According to HSE06, monoclinic MgCd4Te3S2 in No. 8 has a theoretical band-gap energy of 1.64 eV.
According to r²SCAN, Ti4FeNi in P4/mmm has an average volume per atom of 14.2 Å3/atom.
According to r²SCAN, rhombohedral Cd3Mg4S6Se in No. 160 has a static dielectric constant κ of 7.4.
At the HSE06 level, MnP-type NiSi in Pnma (remark: doubtful) shows a DOS near EF (about ±0.2 eV) of 0.203 states/eV per atom.